Q: What does DFT-PBE give for ordered LiBr$_{0.25}$Cl$_{0.75}$ [#221]?
A: The effective mass of electrons is 0.44 m_e.